DFT results

| formula | space group | case | theory | remark | result |
|---|---|---|---|---|---|
| amorphous In-Ga-Zn-O (In:Ga:Zn = 2:1:2) | - | In atom (bonded to 6 O; to 7 O without the defect; 3.44 Å from the defect) at interstitial H (charge -1; as H on metal; nearest metals In at 1.8 Å, In at 2.2 Å, Ga at 2.7 Å, Zn at 2.8 Å and Ga at 2.9 Å) | HSE06 on r2SCAN geometries | such values missed their lab check, which had only other elements; a learned potential made the glass; usually not the lowest form at this charge; the sign means little, as η is near 1 | ¹¹⁵In C_Q -101 MHz |
| O vacancy in the vicinity of the a-Al2O3/a-HfO2 interface | - | 1.9 Å into the amorphous HfO2 from interface 1 | HSE06 | one site in one model; a metastable level; the glass itself may hold the carrier; the defect moves or rebonds away from this site; a lower structure may be missing; this method missed its lab check | ε(+2/+1) − E_VBM, a-HfO2 5.55 eV |
| amorphous InGaZnO4 with an amorphous SiO2 overlayer | - | Ga atom (bonded to 4 O at 1.80 to 1.88 Å; bonded to the added O; 2.9 Å into the amorphous InGaZnO4 from the interface) at interstitial O (charge 0; 1.7 Å into the amorphous InGaZnO4 from the interface) in a stack | r2SCAN ΔSCF on HSE06 geometries | atoms' shifts narrowly missed their lab check; one small model of the interface | Ga 2p core-level shift relative to the same atom in the defect-free structure -0.04 eV |
| hydroxylated hexagonal La2O3(0001) (10.0 OH/nm²) | - | surface O atom (bonded to H and 3 La, and to Zr of the adsorbate; donating an H bond to O; 0.1 Å below the adsorbate-free surface's top heavy atom) beside the adsorbed product of the step O-Zr(NMe2)3* + H2O → O-Zr(NMe2)2(OH)* + HNMe2 (earlier: Zr(NMe2)4 binds at O-H and loses NMe2 as HNMe2), coverage 0.83 per nm² | PBEsol ΔSCF on r2SCAN+rVV10 geometries | its lab check passed, but had no case like this; one of several forms of this termination; the surface is metastable, as it has a lower form; the substrate's O line converged slowly; the product may have lower forms; a little less sure, as it converged slowly | O 1s binding energy shift relative to the substrate peak 1.81 eV |
| cubic GaAs | F-43m, cubic | Ni on Ga's site at the As core of the 90° Shockley partial, Burgers vector 1/6⟨112⟩, line along ⟨110⟩, glide plane (111), core structure: glide set, with the double-period reconstruction, one defect per 16.0 Å of line | r²SCAN | not checked against measurements; includes the potential of a charged line, which depends on the cell | -1/-2 charge-state transition energy at the dislocation core, referenced to the bulk valence band edge 0.44 eV |
| amorphous In-Ga-Zn-O (In:Ga:Zn = 2:1:3) | - | O atom (bonded to 4 Zn; 3.24 Å from the defect) at an O vacancy (charge 0; the missing O was bonded to 2 In and 1 Zn; nearest metals In at 1.7 Å, In at 2.2 Å, Zn at 2.4 Å, In at 3.0 Å and In at 3.1 Å) | LAK on r2SCAN geometries | such values missed their lab check; a learned potential made the glass | ¹⁷O quadrupole coupling C_Q (eQV_zz/h) 2.74 MHz |
| gaseous CuF(hfac)⁻ | - | singlet, anion of: fluoro(hexafluoroacetylacetonato)copper | ωB97X-D3(BJ) | - | q_Hirshfeld(Cu) 0.25 e; Hirshfeld atomic charge of the terminal F on the Cu centre -0.54 e; Hirshfeld charge on the hexafluoroacetylacetonato ligand -0.72 e |
| initially bare Ru(0001), after adsorbing 7.9 I per nm² | - | removal of one surface atom as RuI4(g), 0.76 nm² cell | rev-vdW-DF2//r2SCAN+rVV10 | not checked against measurements; an upper bound | ΔE_removal at the most favorable site found, with any ligands drawn from the surface 6.65 eV |
| polar orthorhombic (Pca21) HfO2 with In on 6.25% of the cation sites and compensating vacancies on 1.56% of the O sites | - | (111) film at -2% biaxial strain, one quasi-random Hf30In2O63 cell, uniform polarization reversal with oxygen crossing the cation planes, through Pbcm | LDA | not checked against measurements | polarization switching barrier 156.2 meV per formula unit; E_reversed − E_initial (dopants fixed in place) 9.8 meV per formula unit; Ps along c (ΔP/2) 66.7 μC/cm2 |
| Sb interstitial in a-La2O3 | - | mean over cells' lowest sites | r²SCAN | not checked against measurements; a learned potential made the glass; charge or spin leaves the guest in some cells; an electronic state is unsure; a charge between them is left out, as it didn't stay on the guest | (3+/5+) transition level above the valence band 0.77 eV |
| cubic AuAl2 | Fm-3m, cubic | free-standing 3.12 nm thick (111) film, 27 atomic layers, both faces Al-terminated and cut 0.87 Å above the next Au layer, 300 K, current along [1-21] | r²SCAN | not checked against measurements | width-normalised Sharvin conductance GSh/W 25.4 G₀/nm; ballistic electrical conductance divided by cross-section area 0.631 ×10¹⁵ S/m²; area-normalized ballistic conductance relative to bulk 0.853; conductivity ratio σ/σ_bulk assuming equal, constant relaxation times 0.642 |
| 4H-SiC | P63mc | Be on Si's site next to N on C's site, in its lowest form at each charge | HSE06 | not checked against measurements | lowest principal elastic dipole moment at charge 0 (positive sign: defect expands the lattice) -8.3 eV; P2 (q = 0), elastic dipole tensor eigenvalue with P1 ≤ P2 ≤ P3 (positive for expansion) -4.0 eV; highest principal component of the elastic dipole tensor, P_max (charge state 0, positive for expansion of the host) -3.0 eV |
| ceria (CeO2) | Fm-3m | vacancy of O, charge +2, atom: O with 4 Ce at 2.30 to 2.50 Å, 2.5 Å from the defect | HSE06 ΔSCF on r2SCAN geometries | such values missed their lab check | O 1s core-level binding energy shift from the defect-free crystal 0.31 eV |
| α-cristobalite SiO2(101) with 4.9 single silanols per nm² | - | gain peak (mostly the Si-O stretch of OH bonded to Si) in the infrared difference spectrum (after less before, reacting groups only, field normal to the surface, 20 cm-1 line width) of the step Mg-O-H* + Hf(NMe2)4 → Mg-O-Hf(NMe2)3* + HNMe2 (earlier: MgCp2 binds at O-H and loses Cp as CpH, then H2O replaces the grafted group's Cp with OH, releasing CpH), 1.6 nm² cell | r2SCAN+rVV10 | such values missed their lab check in r2SCAN+rVV10; other bonds also changed, which the equation doesn't show; the product may have lower forms | harmonic wavenumber 998 cm⁻¹ |
| B_C + H near the 4H-SiC/SiO2 interface (polar faces) | - | 1.3 Å into the 4H-SiC from interface 1, the Si face, (0001), of 4H-SiC against SiO2 | HSE06 | one site in one model; its depth differs with its charge; not checked against measurements | E_bind of H (isolated-atom reference, positive = stable against loss of the atom), same charge 0 with and without the atom 3.27 eV; energy required to remove the bound H as a free atom when the Fermi level lies at the 4H-SiC valence band maximum (VBM) 3.35 eV; energy cost of removing the bound H as a free atom with EF at mid-gap of 4H-SiC 2.37 eV; binding energy relative to an isolated H atom with the Fermi level at the conduction band minimum of 4H-SiC (positive = bound) 0.81 eV |
| a Ga vacancy near the interface of Si3N4 on the polar faces of Al0.25Ga0.75N | - | 5.8 Å into the Al0.25Ga0.75N from interface 1, the metal face, (0001), of Al0.25Ga0.75N against Si3N4, at a site bonded to 4 N | TASK | one site in one model; a broken-symmetry spin state; the same calculation in HSE06 missed its lab check | effective U for charge state 0 0.76 eV |
| bare Pt(111) surface | - | ordered monolayer of the carboxylic acid C13H10O2 (R-COOH → RCOO* + ½ H2, R = biphenyl-4-yl) | r2SCAN+rVV10 on rev-vdW-DF2 geometries | this kind of calculation missed its lab check | SAM packing density with the lowest energy per adsorbate (3.75 vs 4.28 vs 5) 5.00 molecules/nm² |
| trigonal Cu2Al3 | P-3m1, trigonal | free-standing 1.16 nm diameter [2-1-10] nanowire, 30 atoms per repeat, as Al18Cu12 | r²SCAN | magnetic here, unlike the bulk, perhaps spuriously; functionals differ widely on its moments; another spin state competes | g(EF), electronic density of states per atom at the Fermi level 0.325 states/(eV atom) |
| exchange reaction Rh(CH2CHCH2)3(g) + TiCl4(g) → Rh(CH2CHCH2)2Cl(g) + Ti(CH2CHCH2)Cl3(g) | - | - | r2SCAN-D4//ωB97X-D3(BJ) | not checked against measurements; part of the path wasn't followed, so the barrier may be higher; a lower saddle may exist | ΔHTS (298 K, singlet, step 2 of 2, vs. separated reactants) 62.1 kJ mol⁻¹ |
| extra Pt atom in fluorosilicate glass (SiOF) with 7% F | - | mean over cells' lowest sites | r2SCAN+rVV10 on r2SCAN geometries | not checked against measurements; the glass is a bond-switching model | (1+/2+) double donor level above the valence band 0.96 eV; (0/1+) donor level above the valence band 2.30 eV; (1−/0) acceptor level above the valence band 4.94 eV |
| aqueous cleavage of the Si-O bond of Si(C(CH3)3)(OH)2-OSiH3 (a cluster model of a low-k film or a silane's monolayer) by water (helped by H3PO4) | - | 3 further explicit waters, etchant at 1 mol/L, associative path | r2SCAN-D4/SMD//B3LYP-D4 | this method missed its lab check | ΔG(separated reactants → reactant complex) at 25 °C 3.6 kJ mol⁻¹; ΔG(INT) vs. separated reactants (adduct, 25 °C) 115.6 kJ mol⁻¹; product-complex free energy at 25 °C, referenced to the free reactants 26.2 kJ mol⁻¹ |
| amorphous In-Ga oxide (In:Ga = 1:5) | - | O atom (bonded to 3 Ga; 2.88 Å from the defect) at interstitial H (charge +1; as a hydroxyl; nearest metals Ga at 2.3 Å, Ga at 2.5 Å, In at 2.5 Å, Ga at 2.6 Å and Ga at 3.0 Å) | HSE06 on r2SCAN geometries | such values missed their lab check; a learned potential made the glass | ¹⁷O quadrupole coupling C_Q (eQV_zz/h) 5.75 MHz |
| amorphous Al2O3 between Pt(111) electrodes | - | O atom (bonded to 3 Al at 1.78 to 1.84 Å; 4.8 Å into the amorphous Al2O3 from the electrode's outer plane) in a stack | PBEsol ΔSCF on r2SCAN geometries | atoms' shifts narrowly missed their lab check; one small model of the interface; the oxide's binding energies are probably too high | Fermi-level-referenced O 1s binding energy (calibrated with one measured line) 530.86 eV |
| Be atom occupying an Ru site in amorphous Ru70Ta30 | - | mean over sites | r²SCAN | not checked against measurements; a learned potential made the glass; some hops differ from the host atom's; sites were chosen for an easy hop of the host's atom | binding energy of the solute–V_Ru pair at neighbouring sites (positive = bound) -0.02 eV |